Calculated properties

formula & symmetry & case & method & result \\
\hline
SrTiTeO6 & P-31c & neutral oxygen vacancy (VO) & r2SCAN & change in total cell magnetization due to one vacancy 0.00 μB \\
MgSnTeO6 & P-31c & - & r2SCAN & enthalpy of formation -1.76 eV atom⁻¹ \\